DFT results

Crystal, Symmetry, System, Theory, Result
orthorhombic ScTi2PtN, #63, -, r2SCAN, K_0 168 GPa
NaLi2MnO4, Pmn21, -, r²SCAN+U, formation energy from the elements -1.93 eV/atom
triclinic CsHg4Ga5Se12, #1, neutral Se monovacancy, r²SCAN+rVV10, net magnetic moment of the vacancy supercell relative to the pristine supercell 0.00 μB
HgIn4Te3, P-43m, (221) surface, r²SCAN+rVV10, surface formation energy 0.36 J m-2
tetragonal LaPd2Sb2, #129, -, r²SCAN+rVV10, formation energy from the elements -0.96 eV/atom
orthorhombic NaNdTi2O6, #26, -, r2SCAN, density ρ 5.22 g/cc; formation energy ΔE_cp relative to the most competing phases -25 meV atom⁻¹
orthorhombic Pd5Al2Si, #55, -, r2SCAN, K_0 171 GPa
monoclinic Zn7Ni8CrO16, #12, -, r²SCAN+U, K_0 198 GPa